Calculated properties

Q: What does rev-vdW-DF2//r2SCAN+rVV10 give for the etch step (*O)2SiF2 + CHF3(g) → (*O)SiF3 + *OCHF2 (CHF3 breaking the Si-O back bond; once the site has reacted with 1 HF) on amorphous SiO2 with a surface F coverage of 4.1 nm⁻² (Si center, neighbors before reaction F (1.56 Å), F (1.57 Å), O (1.60 Å) and O (1.60 Å), scission of the 1.60 Å bond, 1.45 nm² cell) (remark: not checked against measurements; one patch of a glass that a learned potential made; one site of one small amorphous model; the surface is metastable, as it has a lower form)?
A: The ΔE_ads prior to reaction (< 0 when bound) is -0.30 eV, the reaction energy from separated reactants to product is -0.33 eV and the energy of reaction from isolated reactants to product at the most favorable site sampled is -0.42 eV.

Q: What does HISS give for the point defect As(Al) in wurtzite aluminium nitride (P63mc, no. 186) (net magnetization 0 μB (q = +2), 1 μB (q = +1)) (remark: one charge is never the lowest (negative U); such values missed their lab check)?
A: The full width at half maximum of the emission band at 0 K for electron capture at charge +2 is 0.58 eV and the luminescence band width at 0 K for capture of a hole by the defect with charge +1 is 0.80 eV.

Q: What does PBEsol on r2SCAN geometries give for rhodium diffusion via vacancies in RhSi (rhodium monosilicide) (Pnma, no. 62) (self-diffusion, lattice parameters b < a < c, rich limits from the elemental reference phases or the onset of spontaneous vacancy formation, neglecting other compounds) (remark: the same calculation in r2SCAN missed its lab check; diffusion in real samples may be far faster)?
A: The activation energy for diffusion including vacancy formation in the rhodium-rich limit is 5.72 eV and the activation energy for diffusion including vacancy formation in the silicon-rich limit is 3.95 eV.

Q: What does PBEsol (partly with r2SCAN force constants) + T-matrix give for the point defect P(N) in w-indium mononitride (charge state q = 0) (remark: not checked against measurements; the host's gap nearly or wholly closes in this functional)?
A: The lowest frequency of resonant phonon scattering, identified from phase shifts, sharp or broad is 2.2 THz.

Q: What does PBEsol give for the step along [0001] on the (10-10) surface of Co (P63/mmc) (unreconstructed, terrace ending in a close pair of planes, one layer high, from the vicinal (4-1-30) surface with terraces 8.6 Å wide, second lowest-energy edge termination in PBEsol, whose least coordinated atom is Co with 5 neighbours, mean over the Co atoms with 9 neighbours within 2.92 Å)?
A: The displacement u⊥ from the bulk lattice site (normal to the vicinal plane, positive outwards) is -0.01 angstrom, the average change from bulk in the lengths of bonds to neighboring atoms is -0.9 %, the centroid of the occupied d-projected DOS with respect to EF is -2.07 eV and the on-site magnetic moment m is 1.68 μB.

Task: estimate the TASK on r2SCAN geometries result for crystalline germanium (Fd-3m) with 3.4×10²⁰ cm⁻³ of oxygen impurities occupying 0.781% of the lattice sites (periodic array of neutral dopants, at the undoped r2SCAN lattice, site symmetry mm2, no spin-orbit coupling, conduction band edge taken at L) (remark: not checked against measurements; another form is close in energy, and other methods may prefer it; its carriers are neither clearly free nor bound; the valence band edge is ill-defined).
Answer: shift on doping of the fourth-lowest level into which the valence band edge splits 0.409 eV and spectral weight of the fourth-lowest level into which the valence band edge splits 13 %

Q: What does PBEsol give for the point defect H(N) in BN (boron nitride) (F-43m, no. 216) (neutral, H relaxed off-center) (remark: from a small supercell, whose images affect the defect strongly)?
A: The minimum hydrogen–boron separation within the combined coordination environment of H and its starting site is 1.12 angstrom and the hydrogen–boron separation (2nd–4th closest B atoms neighbouring H or its initial position) is 1.94 angstrom.

Task: estimate the LAK on r2SCAN geometries result for a Ga atom (bonded to 4 O at 1.79 to 1.86 Å) in a-InGaZnO (In:Ga:Zn = 3:2:1) (quenched sample no. 4, free of defects) (remark: such values missed their lab check; a learned potential made the glass).
Answer: C_Q (e²qQ/h) of ⁷¹Ga 11.3 MHz